Simulation summary

Formula & Space group & Method & Remark & Formation enthalpy [eV/atom] \\
\hline
monoclinic ScHOSe & P2$_{1}$/m & BLYP & doubtful: it includes the strain energy of another functional's geometry & -1.82 \\
Pd2AlIn3 & Pn-3m & GGA-PBEsol & - & -0.41 \\
rhombohedral ordered BaTe$_{0.25}$Se$_{0.75}$ & R$\bar{3}$m & PET-OMat-S+D3(BJ) (machine-learned potential) & - & -1.99 \\
tetragonal ZnFr$_{2}$H$_{4}$ & I4/mmm & HSE06 hybrid DFT & doubtful: it includes the strain energy of another functional's geometry & -0.06 \\
rhombohedral Ge$_{2}$Si$_{3}$C$_{2}$ & R3m & DFT-LDA & doubtful: it includes the strain energy of another functional's geometry & 0.43 \\
cubic scandium aluminate (ScAlO$_{3}$) & Pm$\bar{3}$m & RPA@r2SCAN & - & -3.16 \\
tetragonal Sn$_{3}$Ge$_{2}$Si & I$\bar{4}$m2 & mBEEF & - & 0.09 \\
TiIrRuSn & I-4m2 & r2SCAN meta-GGA & - & -0.61 \\
monoclinic Nb$_{3}$Li$_{2}$NaO$_{6}$ & Cm & GGA-PBEsol & - & -2.39 \\
cubic GaCuLaMg & F$\bar{4}$3m & r2SCAN meta-GGA & - & -0.33 \\
pyrite-type cobalt phosphosulfide & - & HSE06 hybrid DFT & - & -0.60 \\
orthorhombic TiZr$_{2}$Te$_{2}$ & Cmcm & BEEF-vdW & - & -0.61 \\
tetragonal Zn$_{2}$Ca$_{7}$SrBa$_{2}$ & I4mm & GGA-PBEsol & - & -0.03 \\
trigonal Bi$_{2}$CaBa$_{2}$ & P$\bar{3}$m1 & PBEsol+D3(BJ) & - & -0.88 \\
monoclinic ordered Y$_{2}$Se$_{0.5}$S$_{2.5}$ & Cm & WC & doubtful: it includes the strain energy of another functional's geometry & -2.10 \\
tetragonal MgCaGe & P4/nmm & optPBE-vdW & - & -0.60 \\
tetragonal RuIr$_{5}$ & P4/mmm & HSE06 hybrid DFT & doubtful: it includes the strain energy of another functional's geometry & 0.00 \\
Y2PdAg & Fm-3m & optB86b-vdW & doubtful: it includes the strain energy of another functional's geometry & -0.61 \\
In3GaAs3Sb & Pmm2 & MACE-MPA-0 (machine-learned potential) & - & -0.21 \\
monoclinic Pb$_{4}$SSe$_{2}$Te & P2/m & HSE06 hybrid DFT & - & -0.53 \\
orthorhombic Zn$_{3}$Pd$_{3}$Mg$_{5}$Lu & Imm2 & WC & - & -0.45 \\
tetragonal InKH$_{2}$F$_{4}$ & I422 & DFT-LDA & - & -2.14 \\
orthorhombic GaCuHf & Immm & HSE06 hybrid DFT & doubtful: it includes the strain energy of another functional's geometry & -0.37 \\
CaMg2Se3 & Immm & MACE-MPA-0 (machine-learned potential) & - & -1.48 \\
monoclinic ZrHfLa$_{2}$O$_{7}$ & Cm & DFT-LDA & doubtful: it includes the strain energy of another functional's geometry & -3.71 \\
Sc6As3TeSe2 & C2/m & r2SCAN+D3(BJ)-ATM+SOC & - & -1.71 \\
trigonal Ag$_{2}$LaSrSi$_{2}$ & P$\bar{3}$m1 & SevenNet-l3i5 (machine-learned potential) & - & -0.45 \\
tetragonal Al$_{3}$CuRhPt & I4/mmm & r2SCAN meta-GGA & - & -0.80 \\
monoclinic ordered In$_{0.5}$Al$_{0.5}$S & C2/m & PET-OMAD-S (machine-learned potential) & - & -0.79 \\
tetragonal HgNaSbTe$_{4}$ & I$\bar{4}$ & MACE-MPA-0 (machine-learned potential) & doubtful: it relaxed to a cell whose proportions differ from the given one's by over 8% & -0.17 \\
tetragonal TiYSb & P4/nmm & optB88-vdW & - & -0.76 \\
BaMg3O4 & Pm-3m & GGA-PBEsol & - & -2.15 \\